Q: What does DFT-r2SCAN give for InGaZnO4 (R3m) with Sb on 25% of the Ga sites (3.1×10²¹ cm⁻³) (crystal with Ga and Zn in separate layers, periodic array of neutral dopants, at the undoped r2SCAN lattice, site symmetry m, no spin-orbit coupling) (remark: not checked against measurements)?
A: The mean energy of the Sb p level in the conduction band above the valence band edge is 3.69 eV, the bottom of the Sb p level in the conduction band (above the valence band edge) is 3.06 eV, the upper edge of the Sb p states within the conduction band, referred to the VBM is 4.51 eV, the Sb p-level occupancy in the conduction band is 0.0 % and the share on Sb of the Sb p level in the conduction band is 36 %.